Computed values

Formula & System & Method & Remark & Result \\
\hline
Al$_{2}$O$_{3}$ on InP(001) with In termination & mean line of the regular In atoms inside the InP in a stack & r2SCAN ΔSCF on HSE06 geometries & one small model of the interface & In 3d binding energy relative to gas-phase InCl$_{3}$ (solid referenced to the InP valence band maximum, gas to the vacuum level) -9.52 eV \\
amorphous Al$_{2}$O$_{3}$ on an amorphous InGa$_{3}$Zn$_{2}$O$_{8}$ substrate & mean line of the regular In atoms inside the amorphous InGa3Zn2O8 in a stack & r2SCAN ΔSCF on HSE06 geometries & one small model of the interface & solid-minus-gas difference in indium 3d binding energy, taken from the top of the valence band of amorphous InGa$_{3}$Zn$_{2}$O$_{8}$ for the solid and from the vacuum level for InCl$_{3}$ gas -10.33 eV \\
Al$_{2}$O$_{3}$ on In$_{0.5}$Ga$_{0.5}$As(001) with As termination & mean line of the regular In atoms inside the In0.5Ga0.5As in a stack & HSE06 ΔSCF & one small model of the interface; the alloy is an ordered stand-in & In 3d binding energy relative to gas-phase InCl$_{3}$ (solid referenced to the In$_{0.5}$Ga$_{0.5}$As valence band maximum, gas to the vacuum level) -9.48 eV \\
pseudomorphic In0.5Ga0.5As on InP(001) & mean line of the regular In atoms inside the In0.5Ga0.5As in a stack & HSE06 ΔSCF & one small model of the interface; the alloy is an ordered stand-in & In 3d binding energy relative to gas-phase InCl$_{3}$ (solid referenced to the In$_{0.5}$Ga$_{0.5}$As valence band maximum, gas to the vacuum level) -9.50 eV \\
amorphous Al$_{2}$O$_{3}$ on an amorphous InGaZnO$_{4}$ substrate & mean line of the regular In atoms inside the amorphous InGaZnO4 in a stack & r2SCAN ΔSCF on HSE06 geometries & one small model of the interface & solid-minus-gas difference in indium 3d binding energy, taken from the top of the valence band of amorphous InGaZnO$_{4}$ for the solid and from the vacuum level for InCl$_{3}$ gas -10.32 eV \\
HfO$_{2}$ on InAs(001) with In termination & mean line of the regular In atoms inside the InAs in a stack & PBEsol ΔSCF on HSE06 geometries & one small model of the interface & In 3d binding energy relative to gas-phase InCl$_{3}$ (solid referenced to the InAs valence band maximum, gas to the vacuum level) -9.03 eV \\
amorphous HfO2 on amorphous InGaZnO4 & mean line of the regular In atoms inside the amorphous InGaZnO4 in a stack & r2SCAN ΔSCF on HSE06 geometries & one small model of the interface & solid-minus-gas difference in indium 3d binding energy, taken from the top of the valence band of amorphous InGaZnO$_{4}$ for the solid and from the vacuum level for InCl$_{3}$ gas -10.46 eV \\
In$_{0.5}$Ga$_{0.5}$P grown pseudomorphically on GaAs(001) & mean line of the regular In atoms inside the In0.5Ga0.5P in a stack & HSE06 ΔSCF & one small model of the interface; the alloy is an ordered stand-in & In 3d binding energy relative to gas-phase InCl$_{3}$ (solid referenced to the GaAs valence band maximum, gas to the vacuum level) -9.44 eV \\